{"compound": "Pt4In4Al", "space_group": "R-3m", "method": "r²SCAN, from the optical spectrum", "conduction-electron plasma energy [eV]": 6.43}
{"compound": "trigonal HfTiCF2", "space_group": "P3m1", "method": "r²SCAN+rVV10, from the optical spectrum", "conduction-electron plasma energy [eV]": 3.78}
{"compound": "orthorhombic Sr2Cu3O5", "space_group": "Immm", "method": "r²SCAN, from the optical spectrum", "conduction-electron plasma energy [eV]": 3.30}
{"compound": "MoPt2", "space_group": "Immm", "method": "r²SCAN, from the optical spectrum", "conduction-electron plasma energy [eV]": 6.07}